Q: What does PET-OMat-S+D3(BJ) (machine-learned potential) give for neutral antisite titanium on the tin sublattice (Ti_Sn) in SnTiS3Se (P3m1, #156) (referenced to the elemental phases, 24 atoms per supercell, biaxial ε∥ = +1.6% in (0001))?
A: The defect formation energy is -2.06 eV.

Task: estimate the PBE result for the (0 1 0) Al2InAs3 surface (Imm2, #44) (thickness t = 12.4 Å).
Answer: computed band gap 0.91 eV